Task: estimate the BEEF-vdW on rescaled rev-vdW-DF2 geometries result for the Si-terminated ZrSi2(021) surface with one Si atom at 5.6 Å depth replaced by P (axes c < a < b) (remark: the same calculation in rev-vdW-DF2 missed its lab check on pure metals).
Answer: formation energy of substitutional P at the Si site relative to PH3(g) − 3/2 H2(g) and Si(s) -0.49 eV

Q: What does DFT-r2SCAN give for a single N-for-O substitution in an amorphous oxide with cation composition In:Ga:Zn = 3:1:2 (EF − E_CBM = 0, vs. ½N2 and ½O2) (remark: a learned potential made the glass; not checked against measurements, and a related check on crystals missed)?
A: The σ(E_f) over sites, q = +1 is 0.45 eV and the σ(E_f) over sites, q = -1 is 0.43 eV.

Task: estimate the rev-vdW-DF2 on r²SCAN+rVV10 geometries result for the reaction Si-C + H2O → Si-OH + H-C of one molecule with one Si-C bond in silicon oxycarbide (amorphous, 9 at% C, 0 at% H, model formula Si42C10O64) (for a single site chosen for its low-energy transition state, bond length 2.05 Å, the Si under attack bound to 2 O and 2 C and the departing C to 4 Si, Si–C–Si angles to the bond 100°, 101° and 113°) (remark: not checked against measurements; the glass is a bond-switching model).
Answer: pre-reactive complex energy relative to the separated reactants (free molecule and empty glass) -0.39 eV

Q: What does r²SCAN ΔSCF on r²SCAN+rVV10 geometries give for a surface Si atom (bonded to 3 O, and to C of the adsorbate; 1.6 Å below the adsorbate-free surface's top heavy atom) beside reacted C2H2 (turned into C2H3O (with OH from the slab, on Si)) on α-cristobalite SiO2 (101) with silanol number αOH = 4.9 nm⁻² (single silanols) (coverage = 0.61/nm2) (remark: its lab check passed, but had no case like this; other products may be lower)?
A: The EB(Si 2p3/2) (adsorbate-free surface E_vac = 0, calibrated to one experimental line) is 108.02 eV, the XPS chemical shift of Si 2p3/2 from the substrate component is -0.62 eV, the initial-state contribution to the Si 2p3/2 core-level shift relative to the substrate peak is -0.41 eV and the ΔBE_final(Si 2p3/2) vs. substrate peak is -0.21 eV.

Task: estimate the optB88-vdW//rev-vdW-DF2 result for the dissociation of adsorbed IrF6 into adsorbed IrF5 and F on Ir(211) (remark: the same calculation in rev-vdW-DF2 missed its lab check; the top lies below the separated reactants or products).
Answer: transition-state energy relative to the adsorbed reactant -0.01 eV and transition-state level on the energy profile, with the gas-phase reactant as zero -3.08 eV

Q: What does PBE0-D3(BJ)/SMD//B3LYP-D4 give for NH3-assisted hydrolysis of the In–As bond in the InAs cluster model In(OH)2(H2O)-AsH2 in aqueous solution (with 3 extra explicit water molecules and 1 M etchant, route where the new group first attaches to the metal) (remark: this method missed its lab check; in ωB97M-V/SMD it lies below a neighboring minimum, so is no barrier from that side; includes the metal's uptake of water; the metal may hold too few waters)?
A: The ΔG(isolated reactants → In–As cleavage TS4) at 25 °C is 44.4 kJ/mol.

Task: estimate the DFT-r2SCAN result for interstitial F in amorphous InGaZnO4 (cooled at 270 K/ps) (charge -1, as a fluoride ion, with F bonded to Zn at 2.04 Å, In at 2.15 Å) (remark: a learned potential made the glass).
Answer: highest harmonic wavenumber of the defect with the host atoms frozen 373 1/cm and Bader charge on that F atom -0.79 e

Q: What does rev-vdW-DF2//r²SCAN+rVV10 give for tetrakis(dimethylamido)hafnium adsorbed on a full inhibitor layer of thiophene (bound by thiophene → C4H3S* + ½ H2; 4.7 per nm²) on clean Cu(111) (cell footprint 1.48 nm²) (remark: not checked against measurements)?
A: The adsorption energy of the intact molecule, negative when bound is -0.47 eV.

Task: estimate the transition-state theory on r²SCAN+rVV10 result for H2O adsorbed on a full inhibitor layer of (dimethylamino)trimethylsilane (bound by SiMe3(NMe2) + H* → SiC3H9* + C2H7N; 2.7 per nm²) on OH-terminated amorphous Al2O3 (7.2 OH nm⁻²) (1.11 nm² periodic slab, gas held at 10 Pa) (remark: this method missed its lab check on layers' densities and losses; one patch of a glass that a learned potential made; the slab has a lower form).
Answer: base-10 logarithm of the equilibrium fractional coverage of the intact adsorbate at 250 °C, without reactions -4.2

Q: What does DFT-HSE06 give for Mo on Te's site beside a vacancy of Te across the layer in free-standing monolayer 2H-MoTe2 (remark: not checked against measurements)?
A: The formation energy when neutral (from bcc Mo and solid Te) is 5.99 eV, the ΔEf, neutral charge state, Mo-rich conditions is 4.99 eV and the ΔEf, neutral charge state, Te-rich conditions is 6.99 eV.

Q: What does r²SCAN+rVV10 give for AlCl3 adsorbed on bare wurtzite ZnO(10-10) (coverage 0.75 per nm², intact)?
A: The adsorbate net charge from Bader analysis is 0.27 e and the adsorption-induced vacuum level shift is 0.40 eV.

Task: estimate the r²SCAN+rVV10 result for the band of the N-H stretch of hydrogen-bonded NH bonded to two Si (2 modes per cell) at the reacting site after the step N-H* + SiMe2(NMe2)2 → N-SiMe2(NMe2)* + HNMe2 on β-Si3N4(0001) with NH2 and NH coverages of 6.0 and 6.0 nm⁻² (cell covering 1.5 square nanometres) (remark: such values missed their lab check in r2SCAN+rVV10; the product may have lower forms).
Answer: lowest harmonic normal-mode frequency within the band 3320 1/cm, ν̃_harm of the band's highest-wavenumber component 3347 1/cm, harmonic frequency (E ⊥ surface) 3332 1/cm and ν̃_harm for in-plane polarised light 3326 1/cm

Task: estimate the r²SCAN with HSE06 band edges + a polaron self-interaction correction result for Ga-site Mg (Mg_Ga) in ordered Ga0.125Al0.875N (space group Cm) (ordered alloy, under the most favorable growth conditions for the defect, Δμ_Mg = -0.85 eV and Δμ_Ga = -0.27 eV relative to the elemental phases) (remark: not checked against measurements).
Answer: E_f(q = 0, EF = E_VBM) 2.15 eV

Q: What does DFT (LDA) give for polar orthorhombic (Pca21) Hf0.5Zr0.5O2 with Ba on 3.12% of the cation sites and compensating vacancies on 1.56% of the O sites (stress-free, one quasi-random Zr16Hf15BaO63 cell, uniform polarization reversal with the polar and spacer layers swapping roles) (remark: the same calculation in r2SCAN+rVV10 missed its lab check; real films switch at far lower fields)?
A: The ideal coercive field from the steepest point of the switching energy profile, forward is 11.2 MV/cm and the ideal coercive field from the steepest point of the switching energy profile, backward is 9.4 MV/cm.

Q: What does HSE06 on r²SCAN geometries give for a Zn atom (bonded to 4 O; 3.50 Å from the defect) at an O vacancy holding two H (charge 0; as two H on metals; the missing O was bonded to 2 In and 1 Ga; nearest metals Ga at 1.8 Å, In at 2.1 Å, Zn at 3.0 Å, In at 3.2 Å and Zn at 3.4 Å) in a-InGaZnO (In:Ga:Zn = 5:1:6) (remark: such values missed their lab check; a learned potential made the glass; includes a lasting rearrangement of the glass)?
A: The ⁶⁷Zn NMR quadrupolar coupling parameter C_Q is -20.7 MHz.

Q: What does ωB97M-V//ωB97X-D3(BJ) give for dissociative ionization of gas-phase RuF2Cl2 by electron impact to give RuF2Cl⁺ + Cl + 2e⁻ (remark: not checked against measurements; a ground state's spin is unsure)?
A: The thermodynamic energy threshold E_thr at 0 K is 12.52 eV.

Q: What does DFT-r2SCAN give for an extra La atom in phosphosilicate glass with one P to eight Si (charge +1, Fermi level at mid-gap, mean over cells' lowest sites) (remark: not checked against measurements; the glass is a bond-switching model)?
A: The solution energy with respect to elemental bulk La is -3.22 eV and the formation energy with μ_La set to the energy of an isolated La atom is -7.15 eV.

Task: estimate the r²SCAN+rVV10//rev-vdW-DF2 result for the reaction TaCpN* → TaN* + (Cp)* on N-terminated ε-TaN(10-11) (remark: this method puts whole depositions too far uphill).
Answer: reaction energy with each species adsorbed separately 0.65 eV

Q: What does HSE06 on r²SCAN+rVV10 geometries give for non-polar orthorhombic (Pbcn) Hf0.75Zr0.25O2 (stress-free, one quasi-random Hf24Zr8O64 cell)?
A: The computed band gap is 6.4 eV.

Task: estimate the RPBE on r²SCAN+rVV10 geometries result for one Pb atom on a free-standing trigonal-prismatic (1H) MoS2 monolayer missing two adjacent S atoms from its upper face (remark: not checked against measurements; assumes that the spin changes freely).
Answer: through-sheet diffusion barrier from above, starting at the landing site 6.24 eV and Eb(bottom→top) through the sheet, referenced to the landing site 4.99 eV

Task: estimate the HSE06-D3//r²SCAN+rVV10 result for CoCp(CO)2 adsorbed on bare monoclinic ZrO2(-111) (molecular adsorption, coverage 0.75 nm⁻²) (remark: not checked against measurements).
Answer: adsorption energy, defined as E(adsorbate/surface) − E(surface) − E(free adsorbate) -1.54 eV

Q: What does PBEsol on r²SCAN geometries give for Cu on Ta's site in amorphous TaN (mean over sites) (remark: not checked against measurements; a learned potential made the glass)?
A: The substitution energy with bulk Cu and bulk Ta as reference states is 2.48 eV.

Q: What does ωB97M-V//r²SCAN+rVV10 give for the reaction Mo(CO)6 → Mo(CO)5* + CO on amorphous TiO2 with 4.1 OH per nm² (1.46 nm² cell) (remark: not checked against measurements; one patch of a glass that a learned potential made)?
A: The ΔE_rxn (separated reactants → adsorbed products) is -0.12 eV, the ΔE_rxn (separated reactants → separated products) is 0.09 eV and the E_des of the gaseous product is 0.22 eV.

Task: estimate the r²SCAN on r²SCAN+rVV10 geometries result for intact adsorbed pyridine on clean C54-TiSi2(001) (coverage = 0.64/nm2) (remark: the thin slab distorts; the surface is metastable, as it has a lower form).
Answer: work function after adsorption 3.50 eV